At the ωB97M-V/SMD//B3LYP-D4 level, the aqueous cleavage of the Si-O bond of SiF3-OSi(CH3)3 (a cluster model of a silylated oxide or low-k film) by acid hydrolysis with H3O⁺ (explicit solvation by 3 further H2O, 1 mol dm⁻³ etchant, by an associative mechanism) (remark: this method missed its lab check) shows a Gibbs energy change ΔG for forming the prereaction complex from the separated reactants at 25 °C of 39.0 kJ/mol, a Gibbs energy change from the separated reactants to the first intermediate (adduct) at 25 °C of 55.7 kJ/mol, a relative free energy of the second transition structure (H transfer) at 25 °C, with the sum of the isolated reactants set to zero of 75.6 kJ/mol, a Gibbs free energy change from the separated reactants to the second intermediate, an adduct, at 25 °C of 66.3 kJ/mol, a TS3 free energy referenced to the free reactants (H transfer, 25 °C) of 67.5 kJ/mol and a relative free energy of the product complex (PC) at 25 °C, with the sum of the isolated reactants set to zero of 58.6 kJ/mol.

At the PBE0-D3(BJ)/SMD//B3LYP-D4 level, the aqueous cleavage of the Ge-H bond of Ge(GeH3)(OH)2-H (a cluster model of germanium) by HF2⁻ (3 further explicit waters, etchant at 1 mol/L, associative path) (remark: this method missed its lab check) shows a Gibbs energy change ΔG for forming the prereaction complex from the separated reactants at 25 °C of 18.6 kJ/mol, a ΔG‡(TS1) vs. separated reactants (Ge–F formation, 25 °C) of 52.1 kJ/mol, a relative Gibbs energy of the intermediate adduct (25 °C, separated reactants taken as zero) of 48.2 kJ/mol, a Gibbs energy change from the separated reactants to transition state 2 (Ge–H bond scission accompanied by hydrogen transfer) at 25 °C of 109.8 kJ/mol and a relative free energy of the product complex (PC) at 25 °C, with the sum of the isolated reactants set to zero of 2.7 kJ/mol.

According to ωB97M-V/C-PCM//B3LYP-D4, Ge–Si oxidation by HO2⁻(aq) in SiGe modeled as the GeH(GeH3)(SiH3)-SiH3 cluster (3 extra explicit H2O, [etchant] = 1 M, multistep oxidation pathway) (remark: this method missed its lab check) has a Gibbs energy change ΔG for forming the prereaction complex from the separated reactants at 25 °C of 30.8 kJ/mol, a ΔG‡(TS1) vs. separated reactants (Si–O formation, 25 °C) of 29.3 kJ/mol, a ΔG for forming the first intermediate from the separated reactants at 25 °C, prior to bond cleavage of -5.3 kJ/mol, a second-intermediate free energy ΔG measured from the separate reactants at 25 °C (bond ruptured, nothing bound in its place) of -4.9 kJ/mol, a Gibbs energy of the third transition state relative to the separated reactants (Ge-O forms and O-O breaks, 25 °C) of 34.4 kJ/mol and a relative free energy of the product complex (PC) at 25 °C, with the sum of the isolated reactants set to zero of -405.6 kJ/mol.

According to ωB97M-V/SMD//B3LYP-D4, the aqueous cleavage of the Si-O bond of Si(OH)2-O in the ring Si(OH)2O(SiH2O) (a cluster model of strained SiO2) by HF with H3O⁺ (3 additional explicit water molecules, 1 M preassociated etchant, associative pathway) (remark: this method missed its lab check) has a Gibbs energy change ΔG for forming the prereaction complex from the separated reactants at 25 °C of 28.1 kJ/mol, a ΔG‡(TS1) relative to separated reactants (Si–F formation + 2 H transfers, 25 °C) of 35.9 kJ/mol, a relative Gibbs energy of the intermediate adduct (25 °C, separated reactants taken as zero) of -12.0 kJ/mol and a relative free energy of the product complex (PC) at 25 °C, with the sum of the isolated reactants set to zero of -96.5 kJ/mol.

At the ωB97M-V/C-PCM//B3LYP-D4 level, the reaction in water of the HF2⁻ anion with the silicon nitride model compound Si(NHSiH3)(NH2)2-NHSiH3 to break the Si–N bond (explicit solvation by 3 further H2O, 1 mol dm⁻³ etchant, by an associative mechanism) (remark: this method missed its lab check) shows a Gibbs energy change ΔG for forming the prereaction complex from the separated reactants at 25 °C of 37.6 kJ/mol, a ΔG‡(TS1) vs. separated reactants (Si–F formation, 25 °C) of 48.4 kJ/mol, a Gibbs energy change from the separated reactants to the first intermediate (adduct) at 25 °C of -12.6 kJ/mol, a Gibbs free energy change from the isolated reactants to the second transition state (involving 2 H transfers) at 25 °C of 50.0 kJ/mol, a Gibbs free energy change from the separated reactants to the second intermediate, an adduct, at 25 °C of 47.9 kJ/mol and a Gibbs free energy of the third intermediate (adduct) relative to the separated reactants at 25 °C of 53.3 kJ/mol.

According to LC-ωPBE-D3(BJ)/SMD//B3LYP-D4, the aqueous oxidation of the Si-H bond of Si(SiH3)(PH2)(OH)-H (a cluster model of silicon with phosphorus) by peracetic acid (3 extra explicit H2O, [etchant] = 1 M, multistep oxidation pathway) (remark: this method missed its lab check) has a Gibbs energy change ΔG for forming the prereaction complex from the separated reactants at 25 °C of 16.5 kJ/mol, a ΔG‡(TS1) relative to separated reactants (Si–O formation + 2 H transfers, 25 °C) of 79.3 kJ/mol, a relative Gibbs energy of the intermediate adduct (25 °C, separated reactants taken as zero) of 76.6 kJ/mol, a relative Gibbs energy of TS2 at 25 °C (forming H-O, breaking Si-H and O-O, transferring H, separated reactants = 0) of 134.7 kJ/mol and a relative free energy of the product complex (PC) at 25 °C, with the sum of the isolated reactants set to zero of -427.4 kJ/mol.

At the DLPNO-CCSD(T)/CBS//B3LYP-D4 plus ωB97M-V/SMD solvation level, the B-O bond-breaking reaction in wet etching of borosilicate glass (modeled as a BF2-OSi(OH)3 cluster) by aqueous OH⁻ (explicit solvation by 3 further H2O, 1 mol dm⁻³ etchant, by an associative mechanism) (remark: this method missed its lab check) shows a Gibbs energy change ΔG for forming the prereaction complex from the separated reactants at 25 °C of -24.4 kJ/mol, a relative Gibbs energy of the intermediate adduct (25 °C, separated reactants taken as zero) of -111.4 kJ/mol and a relative free energy of the product complex (PC) at 25 °C, with the sum of the isolated reactants set to zero of -107.6 kJ/mol.

At the LC-ωPBE-D3(BJ)/SMD//B3LYP-D4 level, cleavage of the Si–C bond in Si(OH)3-CH3, a molecular model of low-k organosilicate glass, by the HF2⁻ ion in water (explicit solvation by 3 further H2O, 1 mol dm⁻³ etchant, by an associative mechanism) (remark: this method missed its lab check) shows a Gibbs energy change ΔG for forming the prereaction complex from the separated reactants at 25 °C of 15.9 kJ/mol, a ΔG‡(TS1) vs. separated reactants (Si–F formation, 25 °C) of 76.2 kJ/mol, a relative Gibbs energy of the intermediate adduct (25 °C, separated reactants taken as zero) of 48.8 kJ/mol, a Gibbs free energy of TS2 (Si–C bond cleavage with H transfer) relative to the separated reactants at 25 °C of 158.5 kJ/mol and a relative free energy of the product complex (PC) at 25 °C, with the sum of the isolated reactants set to zero of -84.5 kJ/mol.

According to r2SCAN-D4/SMD//B3LYP-D4, aqueous Al-Sb scission with HBr as the etching species (Al(OH)2(H2O)-SbH2 cluster for AlSb) (pathway with the new ligand coordinating to the metal first, 3 additional explicit waters, preformed etchant complex at 1 mol/L) (remark: this method missed its lab check; includes the metal's uptake of water; the metal may hold too few waters) has a Gibbs energy change ΔG for forming the prereaction complex from the separated reactants at 25 °C of -19.5 kJ/mol, a ΔG‡(TS1) vs. separated reactants (Al–Br formation, 25 °C) of -5.1 kJ/mol, a ΔG(INT1) at 25 °C relative to separated reactants (scissile bond intact, incoming non-water ligand coordinated to the metal) of -12.2 kJ/mol, a free energy of the second transition state (Al–Sb bond breaking) relative to the isolated reactants at 25 °C of 23.8 kJ/mol, a Gibbs energy of the second intermediate relative to the separated reactants (with the bond broken and a new group other than water on the metal, 25 °C) of -9.0 kJ/mol and a TS3 free energy referenced to the free reactants (H transfer, 25 °C) of -15.5 kJ/mol.

At the ωB97M-V/C-PCM//B3LYP-D4 level, B–O bond scission by H2SO4(aq) in the B(OH)2-OSi(OH)3 cluster model of borosilicate glass (3 additional explicit water molecules, 1 M preassociated etchant, associative pathway) (remark: this method missed its lab check) shows a Gibbs energy change ΔG for forming the prereaction complex from the separated reactants at 25 °C of 11.4 kJ/mol, a ΔG‡(TS1) relative to separated reactants (B–O formation + 2 H transfers, 25 °C) of 59.6 kJ/mol, a Gibbs energy change from the separated reactants to the first intermediate (adduct) at 25 °C of 28.1 kJ/mol, a Gibbs free energy change from the isolated reactants to the second transition state (involving 2 H transfers) at 25 °C of 48.1 kJ/mol, a Gibbs free energy change from the separated reactants to the second intermediate, an adduct, at 25 °C of 45.4 kJ/mol and a relative Gibbs energy of TS3 (B-O scission, 25 °C, separated reactants = 0) of 46.4 kJ/mol.

At the r2SCAN-D4/SMD//B3LYP-D4 level, the reaction Si(OH)3-OAl(OH)2(H2O) + H3PO4 (aqueous Si–O cleavage, Al silicate cluster model) (explicit solvation by 3 further H2O, 1 mol dm⁻³ etchant, by an associative mechanism) (remark: this method missed its lab check; includes the metal's uptake of water; the metal may hold too few waters; forms with a further bridge, which can be much lower, were left out) shows a Gibbs energy change ΔG for forming the prereaction complex from the separated reactants at 25 °C of -26.2 kJ/mol, a ΔG‡(TS1) relative to separated reactants (Si–O formation + 2 H transfers, 25 °C) of 28.4 kJ/mol, a Gibbs energy change from the separated reactants to the first intermediate (adduct) at 25 °C of 16.7 kJ/mol, a relative free energy of the second transition structure (H transfer) at 25 °C, with the sum of the isolated reactants set to zero of 23.6 kJ/mol, a Gibbs free energy change from the separated reactants to the second intermediate, an adduct, at 25 °C of 21.8 kJ/mol and a G(TS3) − G(separated reactants) at 25 °C for Si–O bond breaking with 2 H transfers of 29.3 kJ/mol.

According to ωB97M-V/C-PCM//B3LYP-D4, the aqueous cleavage of the Hf-O bond of Hf(OH)3-OAl(OH)2(H2O) (a cluster model of doped or mixed HfO2) by acid hydrolysis with H3O⁺ (3 additional explicit water molecules, 1 M etchant, hydrolysis) (remark: this method missed its lab check; includes the metal's uptake of water; the metal may hold too few waters; forms with a further bridge, which can be much lower, were left out) has a Gibbs energy change ΔG for forming the prereaction complex from the separated reactants at 25 °C of -122.0 kJ/mol, a ΔG‡ (Hf–O cleavage, 25 °C, vs. separated reactants) of -68.7 kJ/mol and a relative free energy of the product complex (PC) at 25 °C, with the sum of the isolated reactants set to zero of -103.0 kJ/mol.